First-principles data

ordered GeS0.5Se0.5Te [Imm2]; hybrid DFT (HSE06) (remark: doubtful: it includes the strain energy of another functional's geometry); ΔHf 0.17 eV/atom
TaNi2Al [P4/mmm]; RPA@r2SCAN; ΔHf -0.39 eV/atom
CaPdTe [I41md]; DFT (r2SCAN); ΔHf -1.14 eV/atom
In2SbTe [P4/mmm]; RPA@r2SCAN; ΔHf -0.21 eV/atom
Ca2PdPtGe6 [Amm2]; DFT (r2SCAN); ΔHf -0.54 eV/atom
ordered Cs0.5Rb0.5Li2As [Pmm2]; PET-MAD-S 1.6+D3(BJ) (machine-learned potential); ΔHf -0.73 eV/atom
Mo6GaSi [Pm-3]; hybrid DFT (HSE06); ΔHf -0.26 eV/atom
CaRhPtO6 [P312]; hybrid DFT (HSE06); ΔHf -1.02 eV/atom
NbTiSi4 [Amm2]; PET-OMat-S (machine-learned potential); ΔHf -0.50 eV/atom
Lu2AlSn3O6 [C2/m]; DFT (r2SCAN); ΔHf -2.45 eV/atom
V3Mo3Sn2 [R32]; DFT-LDA; ΔHf -0.14 eV/atom
ordered In0.8Ga0.2P0.8Sb0.2 [Imm2]; DFT-LDA; ΔHf -0.17 eV/atom